First-principles data

α-Al$_{2}$O$_{3}$, defect pair of carbon on the oxygen site and silicon on the aluminum site, charge +1, spin 1, about C1 symmetry, nucleus: Al with 5 O at 1.81 to 1.99 Å and 1 C at 2.18 Å, 2.18 Å from the atom with the most spin | r2SCAN on HSE06 geometries | quadrupole coupling eQVzz/h of ²⁷Al 4.28 MHz | net spin on the atom (in its Voronoi cell) 0.067 electrons
wurtzite AlN, defect pair of calcium on the aluminum site and hafnium on the aluminum site, charge -1, spin 1/2, about C1 symmetry, nucleus: Al with 4 N at 1.89 to 1.92 Å, 2.99 Å from the atom with the most spin | r2SCAN on HSE06 geometries | quadrupole coupling eQVzz/h of ²⁷Al -1.75 MHz | net spin on the atom (in its Voronoi cell) 0.109 electrons